Computed values

- InGaAl2O6 (#146): LDA (VWN) (remark: doubtful: it includes the strain energy of another functional's geometry) ΔH_mix relative to InAlO3 (R32) and GaAlO3 (R32) 3.984 meV per atom